Calculated properties

Compound & Symmetry & Case & Theory & Remark & Result \\
\hline
BiBa & #187 & - & PBEsol & without LO-TO splitting & highest zone-center phonon frequency 100 cm⁻¹ \\
SnIrTe4 & #12 & - & r2SCAN & - & density of states within about 0.2 eV of the Fermi level 0.441 states/eV per atom \\
SnAuCu & #131 & - & HISS+SOC & - & calculated band gap 0.00 eV \\
V3NbC4 & #221 & - & HSE06 & without LO-TO splitting & highest zone-center phonon frequency 764 cm⁻¹ \\
ordered Cd0.6Hg0.4S0.6Se0.4 & #160 & - & r2SCAN & - & density 6.106 g/cm³; mean distance to the nearest neighbour 2.578 Å; lattice constant a 4.241 Å; lattice constant c 51.99 Å; mean distance from the Hg site to its 4 nearest neighbours 2.626 Å \\
Zr2MoWGe4Si4 & C222 & - & PET-OMat-S (machine-learned potential) & - & lowest optical phonon at the zone centre (negative if imaginary) 88.81 cm⁻¹ \\
AlInTe3 & #12 & - & HSE06+D3(BJ) & - & highest zone-centre vibration of the computed cell 348.6 cm⁻¹ \\
In4AgCd3Sr4 & #6 & - & r2SCAN & - & formation energy -0.51 eV per atom \\
lanthanum indium oxide & #194 & -3% uniaxial strain along [11-20], other dimensions held & LDA & - & energy relative to the unstrained cell 10.40 meV/atom; uniaxial stress, positive in tension -7.155 GPa \\
Nb2WSi6 & C222 & - & PBEsol & - & lowest optical phonon at the zone centre (negative if imaginary) 145.3 cm⁻¹ \\
NiFeY2 & #123 & - & HSE06 & - & volume 20.9 Å³ per atom \\
Ca2SeF2 & #139 & - & PBEsol+D4+SOC & without LO-TO splitting & highest zone-center phonon frequency 366 cm⁻¹ \\
RuCo2VTa2 & #12 & - & HSE06 & - & lowest optical phonon at the zone centre (negative if imaginary) 83.09 cm⁻¹ \\
B3GaP4 & #156 & - & WC & - & density of states within about 0.2 eV of the Fermi level 0.087 states/eV per atom \\
Mo5W & #12 & - & WC & doubtful: the average over energy may be far from the value at the Fermi level itself, and can even change the other way & density of states within about 0.2 eV of the Fermi level 0.600 states/eV per atom \\
Ge4SnSe3Te2 & R3m & - & PET-OMAD-S (machine-learned potential) & - & formation energy -0.22 eV per atom \\